Simulation summary

Cd2Sn2S3Te (space group P3m1, trigonal); r2SCAN; formation energy: -0.4 eV/atom